According to PET-OMat-S (machine-learned potential), Ca6AgGa5 in Cmmm has a cell volume per atom of 25.0 A^3/atom.